Simulation summary

amorphous InGaZnO4 of low density (5.53 g/cm³), O atom (bonded to 2 In, 1 Ga and 1 Zn; to 1 In, 1 Ga and 2 Zn without the defect; 3.09 Å from the defect) at an O vacancy holding one H (charge -1; as H on metal; the missing O was bonded to 1 In and 2 Zn; nearest metals Zn at 1.2 Å, In at 1.9 Å, Zn at 2.1 Å, Ga at 3.1 Å and Zn at 3.7 Å) / LAK on r2SCAN geometries (remark: such values missed their lab check; a learned potential made the glass; metals trap two of the electrons, and in HSE06 such forms are almost never as stable as charge +1; includes a lasting rearrangement of the glass) / electric quadrupole coupling constant C_Q of the O-17 nucleus -3.54 MHz
surface reaction CHCHCHC(CH)CHC_ads → CCHCHC(CH)CHC_ads + H_ads on single-crystal Ru(0001) / rev-vdW-DF2 (remark: not checked against measurements) / ΔEr (each adsorbed species calculated separately) -0.34 eV
Ta at the Σ9 (221)[1-10] symmetric tilt grain boundary in bcc Mo, one solute atom per 0.89 nm² / RPBE (remark: only its sign in r2SCAN was checked against measurements) / effect of solute on work of separation, per solute atom, Rice-Wang (positive = cohesion-enhancing, negative = embrittling), ground-state solute site on either fracture surface 0.29 eV
surface reaction CH2_ads → CH_ads + H_ads on single-crystal Pt(111) / optB88-vdW//rev-vdW-DF2 (remark: the same calculation in rev-vdW-DF2 missed its lab check) / intrinsic activation energy of the surface step, from the adsorbed reactant 0.28 eV